GGA-PBEsol predicts that tetragonal strontium iron tantalum oxide (Sr2FeTaO6) (P4/mmm) has a DOS within ~0.2 eV of E_F of 0.269 states/eV per atom, a degree of spin polarisation around E_F of -43.52 % and a largest single-site spin moment (m_max) of 3.107 μ_B.

GGA-PBE gives PdRuSi (P-62m) (+2% biaxial strain in the (0001) plane, other dimensions held) a DOS within ~0.2 eV of E_F of 0.999 states/eV per atom, a degree of spin polarisation around E_F of -2.70 % and a largest single-site spin moment (m_max) of 0.073 μ_B.

LDA gives hexagonal zirconium silver carbide (Zr2AgC) (P63/mmc) a DOS within ~0.2 eV of E_F of 0.810 states/eV per atom.

rSCAN gives SnHgSeTe (Pmm2) (+3% uniaxial strain along [010]) a DOS within ~0.2 eV of E_F of 0.192 states/eV per atom, a Fermi-surface average of v_F of 6.881 10⁵ m/s, a strain energy of 6.280 meV atom⁻¹ and a uniaxial stress σ (positive in tension) of 2.257 GPa.

rev-vdW-DF2 gives hexagonal titanium molybdenum sulfide (TiMoS4) (P-6m2) (remark: doubtful) a DOS within ~0.2 eV of E_F of 0.188 states/eV per atom.

LDA (VWN) predicts that hexagonal NbSSe (P63mc) has a DOS within ~0.2 eV of E_F of 0.913 states/eV per atom.

SCAN predicts that hexagonal silicon carbide (P63/mmc) has a DOS within ~0.2 eV of E_F of 0.094 states/eV per atom.

GGA-PBEsol gives tetragonal lithium iron telluride (Li2FeTe2) (P-4m2) (+1% (001) biaxial strain) (remark: not the ground state) a DOS within ~0.2 eV of E_F of 0.884 states/eV per atom, a degree of spin polarisation around E_F of -88.17 %, a largest single-site spin moment (m_max) of 3.243 μ_B, a strain energy of 0.537 meV atom⁻¹ and an average in-plane normal stress (+ tensile, − compressive) of 0.413 GPa.

MS2 gives tetragonal intermetallic CoNi2Cu (I-4m2) a DOS within ~0.2 eV of E_F of 0.736 states/eV per atom, a Fermi-surface average of v_F of 3.332 10⁵ m/s, a degree of spin polarisation around E_F of -54.83 % and a largest single-site spin moment (m_max) of 1.910 μ_B.

GGA-PBEsol predicts that tetragonal strontium niobium ruthenium oxide (Sr2NbRuO6) (I4/m) has a DOS within ~0.2 eV of E_F of 0.333 states/eV per atom, a degree of spin polarisation around E_F of -74.78 % and a largest single-site spin moment (m_max) of 0.575 μ_B.

GGA-PBEsol gives hexagonal close-packed iridium ((11-20)-plane biaxial strain: +3%, cell clamped out of plane) a DOS within ~0.2 eV of E_F of 1.353 states/eV per atom.

SCAN predicts that fcc titanium has a DOS within ~0.2 eV of E_F of 1.583 states/eV per atom, a Fermi-surface average of v_F of 3.513 10⁵ m/s, a G_Hill of 42.58 GPa, a polycrystalline Young's modulus (Hill) of 114.6 GPa, a c11 of 149.3 GPa and a c12 of 111.0 GPa. Measurements on Ti (P63/mmc) find a shear modulus of 44.8 GPa (polycrystal, annealed) and a Young's modulus of 110 GPa (approximate).

LDA gives MoVN2 (Pmm2) a DOS within ~0.2 eV of E_F of 0.474 states/eV per atom and a Fermi-surface average of v_F of 3.775 10⁵ m/s.

GGA-PBEsol gives tetragonal tantalum vanadium sulfide (TaVS5) (I4mm) (at p = 2 GPa) a DOS within ~0.2 eV of E_F of 0.555 states/eV per atom.

GGA-PBE gives cubic intermetallic LiPdGa2 (Fm-3m) (with the lattice vectors of LiPdAl2) a DOS within ~0.2 eV of E_F of 0.234 states/eV per atom and a Fermi-surface average of v_F of 10.47 10⁵ m/s.

LDA predicts that hexagonal vanadium molybdenum sulfide (VMoS4) (P-6m2) has a DOS within ~0.2 eV of E_F of 0.514 states/eV per atom and a largest single-site spin moment (m_max) of 0.000 μ_B.